Calculated properties

crystal & system & method & remark & result \\
\hline
thermal ALD of Ni2Al3 on Al-terminated Ni2Al3(10-11) from Ni(Me-amd)2, then Al(CH3)3 & doses: 10 Pa for 2 s then 100 Pa for 10 s, with 5 s purges, Me-amd: N,N'-dimethylacetamidinate & a mean-field microkinetic model on RPBE//rev-vdW-DF2 (worse than guessing on published processes) & this model missed its lab check; growth from the precursor alone may be false; the precursor already loosens a ligand as it lands; the model has no sink for the precursor's carbon, so any that stays limits growth; saturation is unsure, as dense layers rebuild the surface; the cycles deposit an excess of the co-reactant's metal, with solid C favoured; the co-reactant alone keeps depositing its own metal & net Al growth per cycle at 400 °C 19 atoms/nm²; net Ni growth per cycle at 400 °C 0.0073 atoms/nm² \\
thermal ALD of NiAl on Al-terminated NiAl(100) from Ni(CH2CHCH2)Cp, then AlH3(N(CH3)3) & doses: 10 Pa for 2 s then 100 Pa for 10 s, with 5 s purges & a mean-field microkinetic model on rev-vdW-DF2 (worse than guessing on published processes) & this model missed its lab check; growth from the precursor alone may be false; the precursor already loosens a ligand as it lands; the model has no sink for the precursor's carbon, so any that stays limits growth; saturation is unsure, as dense layers rebuild the surface; by-products leave only because the model's crowding weakens their binding; the cycles deposit an excess of the co-reactant's metal, off the film's composition, with solid C favoured; the co-reactant alone keeps depositing its own metal & net Al growth per cycle at 200 °C 320000 atoms/nm²; net Ni growth per cycle at 200 °C 2.9 atoms/nm² \\
thermal ALD of CuAl on Al/Cu-terminated η2-CuAl(001) (axes b < c < a) from [Cu(iPr-amd)]2, then AlH3(N(CH3)3) & doses: 10 Pa for 2 s then 100 Pa for 10 s, with 5 s purges, iPr-amd: N,N'-diisopropylacetamidinate & a mean-field microkinetic model on optB88-vdW//rev-vdW-DF2 (worse than guessing on published processes) & this model missed its lab check; growth from the precursor alone may be false; the precursor already loosens a ligand as it lands; the model has no sink for the precursor's carbon, so any that stays limits growth; the cycles deposit an excess of the co-reactant's metal, off the film's composition, with solid AlN favoured; the co-reactant alone keeps depositing its own metal; not yet steady & net Al growth per cycle at 200 °C 180000 atoms/nm²; net Cu growth per cycle at 200 °C 3.1 atoms/nm² \\
thermally driven ALD of IrAl by alternating exposure of the mixed aluminum/iridium-terminated IrAl(110) surface to IrF6 and then Al(CH3CH(CH2)CH3)3 & doses: 10 Pa for 2 s then 100 Pa for 10 s, with 5 s purges & a mean-field microkinetic model on rev-vdW-DF2 (worse than guessing on published processes) & this model missed its lab check; saturation is unsure, as dense layers rebuild the surface; no growth of IrAl, with solid C favoured; that may be false, as this functional puts deposition too far uphill & net Al growth per cycle at 100 °C 0.00 atoms/nm²; net Ir growth per cycle at 100 °C 0.00 atoms/nm² \\
thermal ALD of RuAl on Al/Ru-terminated RuAl(110) from Ru(chd)(CO)3, then Al(CH3)3 & doses: 10 Pa for 2 s then 100 Pa for 10 s, with 5 s purges, chd: 1,3-cyclohexadiene & a mean-field microkinetic model on r²SCAN+rVV10//rev-vdW-DF2 (worse than guessing on published processes) & this model missed its lab check; growth from the precursor alone may be false; the model has no sink for the precursor's carbon, so any that stays limits growth; the slab's lower magnetic state isn't used; no growth of RuAl, with solid C favoured; that may be false, as this functional puts deposition too far uphill & net Al growth per cycle at 100 °C 0.00 atoms/nm²; net Ru growth per cycle at 100 °C 0.00 atoms/nm²; net Al growth per cycle at 200 °C 0.00 atoms/nm²; net Ru growth per cycle at 200 °C 0.00 atoms/nm²; net Al growth per cycle at 300 °C 0.00 atoms/nm²; net Ru growth per cycle at 300 °C 0.00 atoms/nm² \\